GGA-PBEsol predicts that the band of the Si-H stretch of SiH bonded to Ge and two Si (one mode per cell) at the reacting site after the step SiH2Cl2(g) → SiHCl2* + H* (at the two atoms of one dimer (bare Si and bare Si)) on clean Si0.75Ge0.25(001)-2×1 (2.4 nm² supercell) (remark: not checked against measurements; the product may have lower forms; rough, from few k-points) has an I_IR per cell (in-plane, x + y) of 5.0 km/mol.

CCSD(T) with measured sublimation enthalpies gives the reaction 3/2 Zn(C2H5)2(g) + 1/2 [RhCl3]2(g) → Rh(s) + 3/2 ZnCl2(g) + 3/2 C2H4(g) + 3/2 C2H6(g) a reaction enthalpy at 298 K of -4.75 eV.

r²SCAN ΔSCF on r²SCAN+rVV10 geometries gives a C atom (bonded to 2 N, and to 3 Ru of the surface) of intact adsorbed 1,3-dimethylimidazol-2-ylidene on pristine ruthenium (0001) substrate (0.99 nm⁻² coverage) (remark: not checked against measurements) a core-level C 1s binding-energy shift (relative to C bonded to 2 N in gaseous IMe, after adding the adsorbate-free surface's work function) of 0.23 eV, an initial-state part of the C 1s shift (relative to C bonded to 2 N in gaseous IMe, after adding the adsorbate-free surface's work function) of 3.72 eV and a final-state (screening) part of the C 1s shift (relative to C bonded to 2 N in gaseous IMe, after adding the adsorbate-free surface's work function) of -3.49 eV.

RPBE + defect scattering theory gives the N interstitial in Al3Ti (I4/mmm, #139) (D0₂₂ phase) (remark: not checked against measurements) an average residual resistivity per at.% over crystal directions, dilute limit of 8.84 μΩ cm per at.%.

vdW-DF2 predicts that ZnEt2 adsorbed on bare β-Mo2N(001) (coverage 0.69 per nm², reacted: split into Zn (on Mo) and 2 × C2H5 (on Mo), 2 Zn-C bonds opened) (remark: the same calculation in r2SCAN+rVV10 missed its lab check; the surface is metastable, as it has a lower form; other products may be lower) has a reactive adsorption energy E_ads vs. gas-phase adsorbate (more negative = stronger binding) of -1.54 eV.

PBE0-D3(BJ) predicts that the gas-phase reaction RhI3 + NH3 → RhI2(NH2) + HI (remark: not checked against measurements; the saddle lies below the separated products; the barrier from the reactants' complex may be much higher) has a single-step enthalpy barrier at 298 K from separated reactants of 59.7 kJ/mol and an entropy of activation at 298 K and 1 bar (elementary step, from separated reactants) of -137 J/(mol K).

r²SCAN+rVV10 predicts that bare Cu(110) following fluorine adsorption, 16.7 × 10¹⁴ cm⁻² F added (surface unit cell of 0.72 nm²) (remark: a rebuilt layer, which a real surface needn't reach; from a provisional projection) has an ICOHP_avg before modification (unbroken backbonds to Cu neighbors, lifted surface Cu coordinated to 5 added F) of -1.03 eV and an ICOHP_avg of the unbroken back bonds to Cu following modification (raised surface Cu bearing 5 added F) of -0.03 eV.

r²SCAN+rVV10 gives the reaction Hf(NMe2)3* → Hf(NMe2)2* + NMe2* (further dissociation; following Hf(NMe2)4 → Hf(NMe2)3* + NMe2*; the grafted Hf is bonded to three O of the surface) on bare monoclinic ZrO2(-111) (1.33 nm² cell) a length of the newly formed N-Zr bond in the product of 2.13 Å.

r²SCAN ΔSCF on r²SCAN+rVV10 geometries predicts that a Cl atom (in CH3AlCl; bonded to Al) of reacted AlMe2Cl (split into CH3AlCl (on Si) and CH3 (on Si)) on Si(100)-p(2×2) (clean, buckled dimers) (0.85 nm⁻² coverage) (remark: its lab check passed, but had no case like this; other products may be lower) has an E_B(Cl 2p3/2) (adsorbate-free surface E_vac = 0, calibrated to one experimental line) of 203.36 eV.

r²SCAN+rVV10 predicts that the band of the skeletal bend at Al bonded to six O (mixed with the Hf-O stretch of O bonded to three Al and Hf; antisymmetric Al-O stretch of O bonded to three Al and Hf; one mode per cell) at the reacting site after the step HfCl4 → HfCl3* + Cl* on Al2O3(0001) (α phase, bare surface) (1.4 nm² supercell) (remark: the product may have lower forms) has a share of the assigned vibration in the band of 27 %.

B3LYP-D4/C-PCM with no outer waters gives [Ta(C6H4O2)2(OH)(H2O)2]⁰(aq) (pentagonal bipyramidal, singlet, ligand bound by 4 phenolic O; ligand, in any protonation state: catecholate) a highest harmonic vibrational frequency of 3807 1/cm.

r²SCAN-D4//PBE0-D3(BJ) gives the gas-phase reaction Hf(OMe)4 → HfH(OMe)3 + HCHO (remark: not checked against measurements) a ΔH_298K for the reaction of 253.3 kJ/mol.